Calculated properties

Crystal & Space group & Theory & Result \\
\hline
Ca3Ni2Si2 & Pbcm & r²SCAN & field gradient Vzz (Ni) 4.47 ×10²¹ V/m²; field gradient's asymmetry (Ni) 0.56; quadrupole coupling size (Ni) 17.5 MHz; highest NQR line (Ni) 9.21 MHz \\
Fe3Ge2Zr & P6_3/mmc & r²SCAN & nearest neighbours (Fe–Ge) 2.38 Å; nearest neighbours (Fe–Fe) 2.50 Å; nearest neighbours (Zr–Ge) 2.82 Å \\
C16H14O5 & P-1 & r²SCAN+rVV10 & mean Bader basin volume (C) 9.6 Å³; mean Bader basin volume (H) 5.9 Å³; mean Bader basin volume (O) 15.3 Å³ \\
C4Ni13Yb4 & Cmmm & r²SCAN & volume 12.6 Å³ per atom \\